Computed values

Task: estimate the PBE+D3(BJ) result for ordered TiS1.5Te0.5 (space group P3m1, no. 156).
Answer: volume 20.0 Å³ per atom

Task: estimate the DFT (LDA) result for ordered PbS0.5Se0.5 (space group P4/nmm, no. 129).
Answer: volume 26.8 Å³ per atom